Simulation summary

tetragonal Mg$_{2}$SSe (space group No. 122), (110) slab, thickness t = 8.2 Å
functional: GAM
ionization potential (IP): 5.96 eV

triclinic Sn$_{3}$Si$_{5}$C$_{6}$Ge$_{2}$ (space group No. 1), Sb dopant on a Si site (SbSi) (site 5 of 5), sublattice concentration 1/10
functional: PBEsol
remark: doubtful: the cells may differ in a second way, such as a distortion that only some of them made, so their differences needn't come from the stated change
substitution energy E$_{sub}$: 1.18 eV

orthorhombic CdZn$_{3}$S$_{4}$ (space group No. 31)
functional: MS0
remark: doubtful: it includes the strain energy of another functional's geometry
formation energy from the elements: -0.76 eV atom⁻¹

Sn4PbSe5S (space group C2/m)
functional: PET-MAD-S 1.6 (machine-learned potential)
shear modulus (VRH average): 20.17 GPa
Young's modulus (Voigt–Reuss–Hill average): 52.19 GPa
ω$_{max}$(Γ) of the simulation cell: 150.6 cm⁻¹
alloy formation enthalpy from the C2/m parent compounds Sn$_{5}$Se$_{5}$S and Pb$_{5}$Se$_{5}$S: -13.65 meV/atom
Poisson's ratio (Voigt–Reuss–Hill average): 0.294
aggregate compressional wave velocity V$_{P}$: 3.384 km s⁻¹

rhombohedral LiAuH$_{2}$ (space group No. 166)
functional: PET-OMAD-S (machine-learned potential)
remark: without LO-TO splitting
highest optical phonon frequency at Γ: 2027 cm⁻¹

orthorhombic HfPt$_{3}$Pd$_{4}$ (space group No. 71), (010) slab, thickness t = 8.0 Å
functional: HSE06
work function φ: 4.85 eV

tetragonal MnFeCoNi (space group No. 119), Al dopant on a Ni site (AlNi), with 12.5% aluminum
functional: PBEsol
DOS within ~0.4 eV of E$_{F}$: 1.308 states/eV per atom
spin polarisation near the Fermi level: 23.64 %
M$_{tot}$ per cell: 32.54 Bohr magnetons
largest on-site spin moment: 1.919 Bohr magnetons

monoclinic HfZrTi$_{2}$Si$_{8}$ (space group No. 6), W dopant on a Ti site (WTi) (site 1 of 2), sublattice concentration 1/4
functional: r2SCAN
DOS within ~0.4 eV of E$_{F}$: 0.346 states/eV per atom